Simulation summary

Compound & Space group & Theory & Result \\
\hline
CsAgMnO3 & Pbcm & r2SCAN+U & V/N 17.1 Å³/atom \\
RaPtI6 & F-43m & hybrid DFT (HSE06) & calculated energy gap 0.82 eV \\